Calculated properties

PZT 50/50 (space group R3m, rhombohedral), chromium interstitial (Cr(i)), optimal growth conditions for doping, Cr at -2.4 eV on a chemical-potential scale where the pure element is 0 by r²SCAN with HSE06 band edges (remark: a lower state may be missing; not checked against measurements) => formation energy with Fermi level at valence band top (charge +1) 1.35 eV, formation energy with Fermi level at valence band top (charge 0) 5.22 eV
fluorinated α-Al2O3 (0001) surface with an F coverage of 15.3 nm⁻², reaction Al(dmae)3* → Al vacancy + Al(dmae)3(g) (dmae = 2-dimethylaminoethoxide) at a top Al atom (originally bonded to 3 O and 3 F), in-plane supercell area: 1.37 nm2 by rev-vdW-DF2//r²SCAN+rVV10 (remark: not checked against measurements; a state may be metastable; crowded by its periodic images) => desorption energy of the etch product 2.66 eV
Ni(CH2CHCH) surface species on a NiAl(100) slab with aluminum termination by rev-vdW-DF2 => shortest bond from adsorbate Ni to surface Al 2.34 Å, shortest bond from adsorbate Ni to surface Ni 2.66 Å, shortest bond from adsorbate C to surface Al 2.01 Å, longest Ni-C bond length within the adsorbate 2.12 Å, longest C-H bond length within the adsorbate 1.11 Å, longest C-C bond length within the adsorbate 1.47 Å
clean Re(0001), ordered monolayer of the thiol C4H10S (R-SH → RS* + ½ H2, R = butyl), Γ = 5.08 molecules nm⁻², 1/cell by optB88-vdW on rev-vdW-DF2 geometries (remark: not checked against measurements; noisy by about 0.05 eV) => work function of the uncoated surface 5.25 eV
aqueous oxidation of the Si-H bond of Si(OH)3-H by peracetic acid with HF, multi-step oxidation pathway, 3 extra explicit waters, 1 mol L⁻¹ pre-associated etchant by ωB97M-V/SMD//B3LYP-D4 (remark: this method missed its lab check) => gas-phase electronic part of the Gibbs energy barrier at 25 °C 10.1 kJ/mol, continuum solvation part of the Gibbs energy barrier at 25 °C 30.0 kJ/mol, zero-point part of the Gibbs energy barrier at 25 °C 7.4 kJ/mol, thermal enthalpy part of the Gibbs energy barrier at 25 °C -4.1 kJ/mol, entropic (-TΔS) part of the Gibbs energy barrier at 25 °C 59.8 kJ/mol
a-InGaZnO4 (low density, 4.75 g/cc), metal with a share of the trapped electrons at an O vacancy (charge 0) by LAK on r²SCAN geometries (remark: such values missed their lab check, which had only other elements; a learned potential made the glass; some sites aren't minima in HSE06; some sites include a lasting rearrangement of the glass) => size of the quadrupole coupling C_Q of ¹¹⁵In (mean over 34 sites where that is In) 259 MHz, size of the quadrupole coupling C_Q of ¹¹⁵In (lowest of 34 sites where that is In) 113 MHz, size of the quadrupole coupling C_Q of ¹¹⁵In (highest of 34 sites where that is In) 436 MHz, scatter (1σ) of the size of the quadrupole coupling C_Q of ¹¹⁵In (over 34 sites where that is In) 87 MHz, size of the quadrupole coupling C_Q of ¹¹⁵In (mean over the 16 sites where it's bonded to 3 O) 292 MHz, size of the quadrupole coupling C_Q of ¹¹⁵In (mean over the 16 sites where it's bonded to 4 O) 227 MHz
bare La2O3(0001) in its hexagonal polymorph, ordered monolayer of the amine C10H6F17N (R-NH2 → RNH2*, R = 1H,1H,2H,2H-perfluorodecyl), Γ = 2.99 molecules nm⁻², 2/cell by rev-vdW-DF2 (remark: this kind of calculation missed its lab check; such changes were mostly too negative) => change in work function on coating (the step in the vacuum level, with no band bending) -0.23 eV
surface dissociation step COOH* + * → CO2* + H* on Si/Ti-terminated Ti5Si3(0001) by rev-vdW-DF2 (remark: the program warned about an electronic state) => O-H distance in the transition state (breaking bond) 1.27 Å, magnitude of the transition state's imaginary frequency (rigid slab) 1346 cm-1, net Bader charge on the adsorbate in the transition state -1.12 e, zero-point correction to the forward barrier -0.16 eV
perovskite SrHfO3 with 2 Nd for Sr and 1 Sr vacancy in 8 formula units, lowest arrangement found, stress-free, space group Pm, pseudocubic axes a ≤ b ≤ c by PBEsol on r²SCAN+rVV10 geometries (remark: not checked against measurements) => mean Born effective charge of Hf along a 5.51 e, mean Born effective charge of Hf along b 5.64 e, mean Born effective charge of Hf along c 5.71 e, mean Born effective charge of O along a -2.69 e, mean Born effective charge of O along b -2.71 e, mean Born effective charge of O along c -2.76 e
bare TiN(100), C atom (in C12H29N3Ta; bonded to N and 3 C) of the adsorbed product of the step Ta(NtBu)(NEt2)3 → Ta(NtBu)(NEt2)2* + NEt2*, coverage 0.86 per nm² by r²SCAN on r²SCAN+rVV10 geometries (remark: the product may have lower forms) => Bader charge of C (ground state) 0.45 e
gaseous CF2CFCF2, name: pentafluoroallyl radical by G0W0@ωB97X-D3(BJ)//ωB97X-D3(BJ) (remark: not checked against measurements) => binding energy of occupied level 19 (counted from the highest, with levels of like energy grouped) 24.3 eV, binding energy of occupied level 20 (counted from the highest, with levels of like energy grouped) 26.8 eV, binding energy of occupied level 21 (counted from the highest, with levels of like energy grouped) 39.0 eV, binding energy of occupied level 22 (counted from the highest, with levels of like energy grouped) 40.6 eV
amorphous InGaO_x (In/Ga = 2/1), O atom (bonded to 1 In and 2 Ga; 3.11 Å from the defect) at interstitial H (charge -1; as H on metal; nearest metals Ga at 1.6 Å, In at 2.3 Å, In at 2.9 Å, In at 3.5 Å and In at 3.6 Å) by HSE06 on r²SCAN geometries (remark: such values missed their lab check; a learned potential made the glass; usually not the lowest form at this charge; includes a lasting rearrangement of the glass) => quadrupole coupling C_Q of ¹⁷O 4.57 MHz
aqueous reaction in which water, with the aid of HF, breaks the Si-F bond on post-halogen-etch silicon (modeled as the cluster Si(SiH3)3-F), extra explicit waters: 3, etchant: 1 M, mechanism: associative by r²SCAN-D4/SMD//B3LYP-D4 (remark: this method missed its lab check) => Gibbs energy of the product complex relative to the separated reactants (25 °C) 29.1 kJ/mol
amorphous Si2N2O with 1.7 NH2, 3.4 OH and 3.4 NH per 100 Å², recoil ejection of Si(NH2) from the surface, outward-normal kick to Si(NH2) (2× Si-O, 1× Si-N surface bonds, Si at −2.33 Å relative to the highest atom), 1.18 nm² cell area, 0 K, one trajectory, 21.56 eV recoil by r²SCAN molecular dynamics (remark: a learned potential made the glass) => magnetic moment within the Si(NH2)'s atomic spheres (at 65.23 fs) 0.04 μB, magnetic moment within the Si(NH2)'s atomic spheres (at 80.94 fs) 0.14 μB, magnetic moment within the Si(NH2)'s atomic spheres (at 97.44 fs) 0.17 μB
the reaction CH3CHNCH3* → CH3CNCH3* + H* on Al-terminated Ni2Al3(10-11) by r²SCAN+rVV10//rev-vdW-DF2 (remark: not checked against measurements) => reaction energy (each species adsorbed separately) -0.04 eV
a-SiO2 surface, F surface density 4.1 nm⁻², etch step (*O)SiF3 + Cl2(g) → *OCl + SiClF3(g) (Cl2 breaking the last Si-O back bond; once the site has reacted with 2 HF), initial first coordination shell of one Si: F at 1.56, 1.57, 1.57 Å and O at 1.60 Å, in-plane cell area 1.45 nm² by rev-vdW-DF2//r²SCAN+rVV10 (remark: r2SCAN+rVV10 missed its lab check on barriers; a lower path may exist; one patch of a glass that a learned potential made; one site of one small amorphous model; the surface is metastable, as it has a lower form) => activation barrier (from the adsorbed state) 2.79 eV, transition-state energy (relative to the separated reactants) 2.62 eV, reverse barrier (from the adsorbed products) 1.18 eV, overall barrier (largest rise from any state to a later one, desorption included) 2.79 eV
WO3 (space group P21/c), Re on W's site by r²SCAN with HSE06 band edges (remark: a further charge may be stable) => highest stable charge 1 e, lowest stable charge 0.00 e
interstitial H near the interface of ZrO2/SiO2 on Si(001), 2.4 Å into the amorphous ZrO2 from interface 2, the first interface of SiO2 with ZrO2, bonded to 1 O at charge +1, bonded to 2 Zr at charge -1 by TASK (remark: one site in one model; shallow levels aren't counted) => stable charge with the Fermi level at the VBM of Si 1 e, stable charge with the Fermi level at the CBM of Si -1 e
SiH2Cl2 on OH/H-terminated AlN(10-10), one OH per top Al and one H per top N, undissociated, 1.08 molecules/nm² by r²SCAN+rVV10 (remark: not checked against measurements; the surface is metastable, as it has a lower form) => adsorption energy (negative if bound) -0.62 eV
reaction Hf(NH2)Cp2* → HfCp2* + NH2* on Hf/N-terminated HfN(100) by RPBE//rev-vdW-DF2 => activation barrier from the adsorbed reactant 0.90 eV
Ir (space group Fm-3m), cleavage through a sheet of Ga on Ir sites in the (111) plane, 3.91 Ga per nm² or 1 per 4 primitive cells of the plane, neutral cell, cut between atomic planes 2.22 Å apart by r2SCAN => rigid separation energy (rigidly separated, far apart) 4.837 J/m²
otherwise clean Si(001)-2×1, reaction GeCl3* → GeCl2* + Cl* (decomposition of an adsorbed fragment; the group's Cl moves to a surface Si atom that is two bonds from its site, and its Ge atom bonds to a surface Si atom that is two bonds from its site) at the two atoms of one dimer (Si-GeCl3 and Si-Cl), 2.36 nm² cell by r²SCAN+rVV10 (remark: the path was followed in a higher electronic state; the surface rearranged as it relaxed) => length of the new Cl-Si bond in the product 2.07 Å, length of the new Ge-Si bond in the product 2.50 Å
amorphous In-Ga-Zn oxide (In:Ga:Zn = 1:4:1), O atom (bonded to 2 Ga and 1 Zn; 3.12 Å from the defect) at interstitial H (charge -1; as a hydroxyl; nearest metals Zn at 2.3 Å, Ga at 2.3 Å, In at 2.5 Å, Ga at 2.8 Å and Ga at 3.0 Å) by r2SCAN (remark: such values missed their lab check; a learned potential made the glass; metals trap two of the electrons, and in HSE06 such forms are almost never as stable as charge +1) => quadrupole coupling C_Q of ¹⁷O 5.60 MHz, field-gradient asymmetry η 0.25
Mg(C2H5O7P2)(H2O)4⁻ (aq), octahedral, singlet, ligand bound by 2 phosphoryl O, protonated at alcohol O and phosphoryl O; ligand, in any protonation state: 1-hydroxyethane-1,1-diphosphonate by ωB97M-V/SMD//B3LYP-D4 with no outer waters => HOMO energy -9.247 eV, LUMO energy (may be a diffuse state) 0.561 eV, continuum solvation energy -494.1 kJ/mol, dipole moment (about the center of mass) 24.87 D